DFT results

compound, space group, case, theory, remark, result, lab value
Zr3S2Se4, R3, +2% uniaxial strain along [0001], HSE06+D3, without LO-TO splitting, highest zone-center phonon 314 cm-1, -
RbScO2, P63/mmc, at 3 GPa, TPSSh, -, calculated smallest direct gap 5.026 eV, -
Si, No. 11, at 8 GPa, rVV10, -, calculated smallest direct gap 0.305 eV, Si (Fd-3m) at ambient pressure: smallest direct gap 3.4 eV (300 K)
TiIrRuAl6, P4mm, -, DFT (LDA), doubtful: it includes the strain energy of another functional's geometry, formation energy -0.39 eV/atom, -
Rb2ZrClI3Br2, No. 8, +1% uniaxial strain along [001], r2SCAN+D3(BJ), -, mean electronic relative permittivity 3.438; long-wavelength refractive index (mean over directions) 1.854, -
CaMgLuWO6, No. 8, -, DFT-PBEsol, without LO-TO splitting, highest zone-center phonon 775 cm-1, -
yttrium aluminum nitride Y2AlN3, No. 71, -, PET-OMat-S (machine-learned potential), -, volume 12.9 Å³/atom, -
2H-WSe2, P63/mmc, "+4.5% biaxial strain in the (0001) plane, other dimensions held", optB88-vdW, -, calculated band gap 0.55 eV, "unstrained WSe2 (layer-type, P63/mmc): band gap 1.2 eV"
ReMoS3Te, No. 156, at 3 GPa, HSE06+D3(BJ), -, volume 17.0 Å³/atom, -
scandium gallium aluminum nitride ScGaAlN3, No. 156, +0.75% biaxial strain in the (0001) plane, vdW-DF-C09, -, volume 9.9 Å³/atom, -
yttrium aluminum silicide Y2AlSi2, No. 71, +0.5% biaxial strain in the (001) plane, LDA (VWN), -, calculated band gap 0.00 eV, -
potassium thorium antimonide K2ThSb2, No. 164, -, DFT (LDA), -, electron effective mass 0.61 m_e, -
Si7C, No. 121, -, PET-OMat-S (machine-learned potential), -, volume 17.4 Å³/atom, -
strontium aluminum selenide SrAl2Se4, No. 125, -, DFT-PBEsol, -, static dielectric constant 9.6, -
YSH, No. 187, +0.8% biaxial strain in the (11-20) plane, DFT-r2SCAN, -, strain normal to the (11-20) plane -0.345 %, -
magnesium zinc lead bromide MgZnPb2Br8, No. 12, -, OFR2, -, hole mass (harmonic mean over directions) 0.924 m_e, -
indium aluminum nitride InAlN2, No. 156, -1.6% uniaxial strain along [1-100], DFT-r2SCAN, -, volume 12.8 Å³/atom, -
Cd2SeTe, No. 156, -, optB88-vdW, doubtful: the gap is so narrow that the bands may be crossed or inverted, calculated smallest direct gap 0.106 eV, -
Al4N3Sb, No. 25, on the lattice of Al4N3As, DFT-r2SCAN, -, lowest optical phonon at the zone centre (negative if imaginary) 117.5 cm⁻¹, -
intermetallic RhCu2Ga, No. 123, -, MACE-MPA-0 (machine-learned potential), -, formation energy -0.32 eV/atom, -
silver zinc chloride Ag2ZnCl4, No. 121, -, DFT-PBEsol, -, calculated band gap 2.20 eV, -
intermetallic Sr2RhAl, No. 160, -, PET-OMat-S (machine-learned potential), -, bulk modulus 30 GPa, -
intermetallic Ca3Al4Ga2, No. 189, -, r2SCAN+rVV10, -, volume 21.5 Å³/atom, -
Li2GaScO4, P2/m, -, MACE-MPA-0 (machine-learned potential), -, lowest optical phonon at the zone centre (negative if imaginary) 116.7 cm⁻¹, -
intermetallic ZrMoZn4, No. 216, +0.5% biaxial strain in the (111) plane, DFT-HSE06, -, lowest optical phonon at the zone centre (negative if imaginary) 92.91 cm⁻¹, -
BP, No. 194, -, DFT-HSE06, doubtful: it includes the strain energy of another functional's geometry, formation energy 0.87 eV/atom, "BP (cubic, F-43m): formation enthalpy -29 kcal/mol (295 K, from violet phosphorus)"
intermetallic NbW5Ta2, No. 139, -, PET-OMAD-S (machine-learned potential), -, bulk modulus 247 GPa, -
LaRu2Si2N, No. 139, -, HSE12s, -, elastic constant C33 278.6 GPa; elastic constant C44 69.24 GPa; Poisson's ratio (Hill average) 0.335; longitudinal speed of sound in a polycrystal 6.334 km/s; transverse speed of sound in a polycrystal 3.158 km/s; elastic Debye temperature 421.3 K, -
intermetallic Hf3Ni6Zn2Ga, No. 71, -, MACE-MPA-0 (machine-learned potential), -, formation energy -0.48 eV/atom, -
lithium indium aluminum selenide Li2InAlSe4, No. 82, -, DFT-PBEsol, -, lowest optical phonon at the zone centre (negative if imaginary) 63.88 cm⁻¹; mean electronic relative permittivity 5.607; long-wavelength refractive index (mean over directions) 2.368; birefringence (extraordinary less ordinary index) 0.072, -
iron nickel germanide Fe3Ni4Ge, No. 123, at 8 GPa, DFT-HSE06, doubtful: the cell isn't fully relaxed; without LO-TO splitting, highest zone-center phonon 314 cm-1, -
Mg2Pb4S3Se3, Cm, -, MACE-MPA-0 (machine-learned potential), -, bulk modulus 51 GPa, -